{"formula": "tetragonal AgInTe₂", "sg": "I-42d", "case": "molybdenum-on-indium substitution, 1 in 8", "xc": "DFT-r2SCAN", "total magnetization of the cell [μB]": 1, "highest spin moment of any atom [μB]": 0.836}
{"formula": "trigonal Pt₅S₃Se₅Te₂", "sg": "P3m1", "case": "bismuth-on-selenium substitution (site 5 of 5), 20% Bi", "xc": "r2SCAN+D3(BJ)", "lattice constant a [Å]": 3.765, "length of lattice vector c [Å]": 25.73, "doped-site bond distance d_avg, averaged over the 3 nearest neighbours [Å]": 2.749, "ΔV/V (per-atom volumes) [%]": -0.364}
{"formula": "La2ZnCd2Ga2", "sg": "Cm", "xc": "HSE12", "theoretical bandgap [eV]": 0.0}
{"formula": "monoclinic LaAu₇Zn₅", "sg": "C2", "case": "neutral gold vacancy (next to 6 Au, 2 La and 4 Zn), 26-atom cell", "xc": "DFT-PBEsol", "mean density of states in a window of roughly ±0.4 eV centred on E_F [states/eV per atom]": 0.364}
{"formula": "(001)-oriented tetragonal Ca₂BiF surface", "sg": "P4/nmm", "case": "8.8 Å film", "xc": "optB88-vdW", "ionization potential (IP) [eV]": 2.8}
{"formula": "NaPt3O4", "sg": "Pm-3n", "case": "Sn substituting for Pt, 1 in 12", "xc": "DFT-PBEsol", "mean density of states in a window of roughly ±0.4 eV centred on E_F [states/eV per atom]": 0.165}
{"formula": "tetragonal Sc₅AuAl₄", "sg": "P4/mmm", "case": "neutral scandium vacancy (site 2 of 3), 40-atom cell", "xc": "r2SCAN-L", "mean density of states in a window of roughly ±0.4 eV centred on E_F [states/eV per atom]": 0.638}
{"formula": "(100)-oriented tetragonal MgHg₂Zn₂Se₅ surface", "sg": "I-4m2", "case": "8.3 Å film", "xc": "PBEsol+D3(BJ)", "remark": "doubtful: it includes the strain energy of another functional's geometry", "surface energy per unit area [J/m²]": 0.5}
{"formula": "monoclinic W₂Mo₃S₉Se", "sg": "Cm", "case": "2D sheet, 1 layer", "xc": "rVV10", "remark": "doubtful", "E_vac − E_CBM [eV]": 4.2}
{"formula": "trigonal Ga₃Al₃As₄Sb₂", "sg": "P3m1", "case": "neutral interstitial antimony, 48-atom cell, from the pure elements", "xc": "MACE-MPA-0 (machine-learned potential)", "energy of formation [eV]": 3.2}
{"formula": "(11-20)-oriented C40 VSi₂ surface", "sg": "P6₄22", "case": "9.8 Å film", "xc": "DFT-r2SCAN", "surface energy per unit area [J/m²]": 2.3}
{"formula": "HgMgZn2Te4", "sg": "Pm", "xc": "PET-OMat-S (machine-learned potential)", "volume [Å^3/atom]": 32}
{"formula": "Mg2PdAl", "sg": "P63/mmc", "case": "(0001) surface, 8.6 Å film", "xc": "DFT-HSE06", "mean density of states in a window of roughly ±0.2 eV centred on E_F [states/eV per atom]": 0.259}
{"formula": "CrTi2ZrN4", "sg": "R3m", "case": "(11-20) surface, 6.1 Å film", "xc": "DFT-PBEsol", "net magnetization [μ_B/atom]": 0.3}
{"formula": "BaPtPdIn2", "sg": "P4/nmm", "case": "neutral Ba interstitial, 30-atom cell, from the pure elements", "xc": "DFT-HSE06", "remark": "doubtful: it includes the strain energy of another functional's geometry", "energy of formation [eV]": 2.3}
{"formula": "monoclinic CaYIr₂Ga", "sg": "C2", "case": "neutral iridium vacancy, 35-atom cell", "xc": "DFT-r2SCAN", "greatest distance moved by any host atom [Å]": 0.138}
{"formula": "Cd3Zn5S5Se3", "sg": "Pm", "case": "Bi substituting for Se (next to 3 Cd and 1 Zn), 1 in 6", "xc": "DD-RSH-CAM", "theoretical HOMO-LUMO energy gap ΔE_HL [eV]": 0.000}
{"formula": "monoclinic In₆P₂AsSb₃", "sg": "Pm", "case": "tellurium-on-antimony substitution (site 3 of 3), 1 in 6", "xc": "DFT (LDA)", "remark": "doubtful: it includes the strain energy of another functional's geometry", "substitution energy [eV]": 0.0}
{"formula": "(110)-oriented cubic ZrNbMn₂ surface", "sg": "Fm-3m", "case": "8.7 Å film", "xc": "MS-PBEl", "net magnetization [μ_B/atom]": 1.2}
{"formula": "monoclinic Be₂Si₂As₃P", "sg": "C2", "xc": "GAM", "volume [Å^3/atom]": 19}
{"formula": "rhombohedral CsHSe", "sg": "R3m", "case": "tellurium-on-selenium substitution, 1 in 16", "xc": "MACE-MPA-0+D3(BJ) (machine-learned potential)", "substitution energy [eV]": 0.7}
{"formula": "(100)-oriented tetragonal BaBiS₂F surface", "sg": "P4/nmm", "case": "4.2 Å film", "xc": "DFT-HSE06", "ionization potential (IP) [eV]": 6.3}
{"formula": "monoclinic ScZrCoSi₂", "sg": "C2/m", "case": "neutral zirconium vacancy, 30-atom cell, from the pure elements", "xc": "optB88-vdW", "remark": "doubtful: it includes the strain energy of another functional's geometry", "energy of formation [eV]": 3.8}
{"formula": "(11-20)-oriented rhombohedral KMg₂Cd₂As₃ surface", "sg": "R-3m", "case": "4.4 Å film", "xc": "PET-MAD-S 1.6 (machine-learned potential)", "surface energy per unit area [J/m²]": 0.5}